We ran HSE06 on neutral Vac_P (next to 1 Al, 2 Ga and 1 In) in monoclinic AlGaInP3 (space group No. 8) (biaxially strained by +1.6% in the (100) plane (ordered-cell indices), supercell of 36 atoms) (remark: doubtful) and found that its calculated widest gap near the Fermi level is 1.483 eV, its net spin moment of the cell is 0.000 μB and its largest spin moment on one atom is 0.000 μB.

We ran PBE on cubic Ag3Pd (space group No. 221) and found that its formation energy is -0.1 eV per atom.

We ran r2SCAN on neutral Vac_Ti in fcc Ti (calculated in a cell of 36 atoms) and found that its density of states within about 0.4 eV of the Fermi level is 1.534 states/eV per atom.

We ran PBE on rhombohedral Ca2Ir3O8 (space group No. 166) and found that its calculated band gap is 0.0 eV.